## SiO2(10-10) (α-quartz) hydroxylated with 7.6 vicinal silanols per nm², surface O atom (bonded to H and Si, and to In of the adsorbate; donating an H bond to O; level with the adsorbate-free surface's top heavy atom) beside the adsorbed product of the step O-H* + InMe3 → O-InMe2* + CH4, surface coverage 0.76 nm⁻²
r2SCAN ΔSCF on r2SCAN+rVV10 geometries results
remark: its lab check passed, but had no case like this; the product may have lower forms
O 1s core ionization energy (relative to the vacuum level of the surface with no adsorbate, calibrated using one experimental peak): 538.73 eV
ΔEB(O 1s) relative to the substrate line: 0.61 eV
initial-state O 1s chemical shift referenced to the substrate signal: 0.55 eV
final-state term of ΔEB(O 1s) relative to the substrate peak: 0.06 eV